First-principles data

r²SCAN predicts that WGe2 (P6222) has a spin polarisation of the current, negative for the minority spin of 0.00 %, a lowest plasma frequency of any direction of 1.31 eV, a highest plasma frequency of any direction of 1.72 eV, a resistivity times mean free path of 55.9 10⁻¹⁶ Ω m², a resistivity times mean free path, along the best axis of 49.0 10⁻¹⁶ Ω m² and a resistivity times mean free path, along the worst axis of 77.9 10⁻¹⁶ Ω m².
r2SCAN+rVV10 predicts that RbMg4As2P (P4/mmm, tetragonal) has a density of 3.02 g/cm³, an energy above competing phases of 26 meV/atom and a cohesive energy of 3.02 eV/atom.
Meep, on r2SCAN gives AgCr2Se4 (Fd-3m, cubic) a wire-grid extinction ratio at 365 nm of 23.7 dB and a wire-grid transmittance at 365 nm of 67 %.
r²SCAN predicts that Y2ReC2 (Pnma) has a shear modulus of 77.5 GPa and a Young's modulus of 193 GPa.
AMSET without the carriers' screening of phonons (r2SCAN's bands fitted to HSE06's, with spin-orbit coupling) gives SrGa2N2 (R-3m, rhombohedral) a mobility of holes at 300 K by AMSET of 311 cm²/(V s), a peak power factor with holes at 300 K by AMSET of 5.9 μW/(cm K²), a Seebeck coefficient with 10¹⁹ holes per cm³ at 300 K by AMSET of 179 μV/K, a peak figure of merit with holes at 300 K for an assumed lattice of 0.17, a mobility of holes at 300 K by AMSET along the second-best axis of 90 cm²/(V s) and a rate at which polar phonons scatter holes in the pure crystal at 300 K of 16.2 per ps.
r²SCAN predicts that Sc2C (P-3m1) has a largest atomic moment of 0.10 μB, a magnetisation of 0.00 T, a size of the spin polarisation at Fermi level of 0.00 % and a lead of parallel spins over the best other order of -26 meV per magnetic atom.
r2SCANh gives CaAl2O4 (P2_1, monoclinic) an electronic permittivity of 2.70, a lowest optical vibration at Γ of 91 cm⁻¹ and a highest vibration at Γ, with the longitudinal shift of 953 cm⁻¹.
Experimentally, MnGeO3 (orthopyroxene (enstatite type), Pbca) has a density of 4.777 g/cm³ (X-ray lattice constants). r2SCAN+U predicts that MnGeO3 ilmenite has a density of 5.57 g/cm³ and an energy above competing phases of -11 meV/atom.
r²SCAN predicts that La2Au3Al4Ge (P4mm, tetragonal) has a formation energy of -0.8 eV/atom.
r²SCAN predicts that a (2 0 1)-oriented MgZr2Ga2 surface (P4/mbm, tetragonal) has a work function of 4.2 eV.
r2SCAN+rVV10 predicts that Rb2HgGeTe4 (I-42m, tetragonal) has a calculated band gap of 0.6 eV.
HSE06 gives HfZr2N4 (Pnma, orthorhombic) a calculated least direct gap of 0.57 eV.
PET-MAD, in a cluster expansion on structures that the potential relaxed and DFT didn't predicts that CuCdGaS3 (C222_1, orthorhombic) (pair: Cd Cu) (remark: or higher) has a temperature of full disorder by a learned potential's cluster expansion of 4000 K.
derived from AMSET without the carriers' screening of phonons (r2SCAN's bands fitted to HSE06's, with spin-orbit coupling), and from the phonons' Boltzmann equation (r2SCAN+rVV10) predicts that BaSiP2 (C2/c) has a peak figure of merit with holes at 600 K for the lattice scaled from 300 K of 0.389.
r²SCAN gives Mg2Ge3O8 (C2/m, monoclinic) a lattice thermal conductivity in r2SCAN at 300 K in the best direction of 24.60 W/(m K).
In the lab, GaAs (F-43m) shows a band gap of 1.42 eV (300 K, bulk). HSE06 gives wurtzite GaAs a calculated least direct gap of 1.35 eV.